First-principles data

r2SCAN meta-GGA predicts that P on Si's site at the C core of the basal 90° Shockley partial in SiC [P63mc] (4H polytype, Burgers vector 1/3⟨1-100⟩, line along ⟨11-20⟩, glide plane (0001), core structure: glide set, with the single-period reconstruction, one defect per 12.3 Å of line) (remark: this method missed its lab check in Si; the clean core has a lower form, which was corrected for) has a defect–dislocation binding energy for q = +1, positive for attraction of 0.30 eV.